DFT results

With an estimate of Ce³⁺'s light (r2SCAN+U ΔSCF and a learned potential's force constants), we obtain for Al2CaSe4 [Fddd] an estimated Stokes shift for trivalent cerium of 0.07 eV and an est. emission FWHM per band (Ce³⁺ doublet, 300 K) of 102 meV.